Computed values

Ti3NbC4 in Cmmm, #65 / r2SCAN meta-GGA / formation energy from the elements: -0.9 eV per atom